First-principles data

* Y₂TeSe (P4mm, No. 99), (110) slab, 8.7 Å film: GGA-PBEsol WF 2.89 eV
* W₆Ag (R-3, No. 148), (10-10) slab, 3.4 Å film: optB88-vdW WF 4.85 eV